Calculations on ordered LiSn0.5Ge0.5S2 (space group No. 121) with PET-OMat-S (machine-learned potential) yield a volume per atom of 20.8 Å³ per atom.

Calculations on Mo4InGeC2 (space group No. 187) with DFT-r2SCAN yield a theoretical density of 8.843 g cm⁻³, a mean nearest-neighbor separation of 2.295 Å, a lattice parameter a of 3.139 Å, a c-axis lattice parameter of 13.10 Å and an average distance from the In site to its 12 nearest neighbors of 3.064 Å.